Calculations on MgHfWO6 (space group P42nm) with r2SCAN (remark: signs depend on the cell's orientation) yield an electronic term of the EO tensor element r33 of -0.44 pm/V, an electronic term of the EO tensor element r13 of -0.06 pm/V and an electronic term of the EO tensor element r51 of -0.06 pm/V. With r2SCAN and r2SCAN+rVV10, we obtain for In2 Te6 Zn3 (space group R3) (remark: signs depend on the cell's orientation) an electronic term of the EO tensor element r33 of -7.04 pm/V, an electronic term of the EO tensor element r13 of 1.75 pm/V, an electronic term of the EO tensor element r51 of 1.77 pm/V, an electronic term of the EO tensor element r11 of -0.80 pm/V, an electronic term of the EO tensor element r41 of 0.00 pm/V and an electronic term of the EO tensor element r22 of 0.04 pm/V.